Computed values

[HSE06 hybrid DFT] monoclinic HfO2 (space group P2_1/c), V_{O}–S_{O} complex, charge +1, spin 1/2, on the O site with 3 Hf at a mean 2.08 Å and the O site with 3 Hf at a mean 2.08 Å, about C1 symmetry, nucleus: Hf with 6 O at 2.04 to 2.22 Å, with the most spin (remark: hardly checked against measurements for such a metal; the orbital term is left out, and may be large; the isotropic part lacks core polarization): isotropic ¹⁷⁷Hf hyperfine coupling a = 88.4 MHz, axial ¹⁷⁷Hf hyperfine coupling b (A∥ = a + 2b) = 11.0 MHz
[DD-PBE0 on HSE06 geometries] hafnon (HfSiO4), H_{i}–P_{Si} complex, charge -1, spin 1/2, about C1 symmetry, nucleus: Hf with 8 O at 2.09 to 2.33 Å, 3.76 Å from the atom with the most spin (remark: this charge is never the stable one; the isotropic part lacks core polarization): isotropic ¹⁷⁷Hf hyperfine coupling a = 13.8 MHz, axial ¹⁷⁷Hf hyperfine coupling b (A∥ = a + 2b) = 1.47 MHz
[HSE06 hybrid DFT] AlN, Hf_{Al}–Ga_{Al} complex, charge 0, spin 1/2, about C1 symmetry, nucleus: Hf with 5 N at 2.02 to 2.94 Å, part of the defect and with the most spin (remark: hardly checked against measurements for such a metal; the orbital term is left out, and may be large; the isotropic part lacks core polarization): isotropic ¹⁷⁷Hf hyperfine coupling a = 127 MHz, axial ¹⁷⁷Hf hyperfine coupling b (A∥ = a + 2b) = 25.3 MHz
[r2SCAN on HSE06 geometries] ordered Hf0.5Zr0.5O2 (space group Pc), Y_{Zr}–F_{O} complex, polar orthorhombic phase, Hf and Zr in alternate (001) planes, charge -1, spin 1/2, on the O site with 1 Hf and 2 Zr at a mean 2.11 Å, about C1 symmetry, nucleus: Hf with 7 O at 2.06 to 2.23 Å, 3.39 Å from the atom with the most spin (remark: hardly checked against measurements for such a metal; this charge is never the stable one; the isotropic part lacks core polarization): isotropic ¹⁷⁷Hf hyperfine coupling a = 21.9 MHz, axial ¹⁷⁷Hf hyperfine coupling b (A∥ = a + 2b) = -0.82 MHz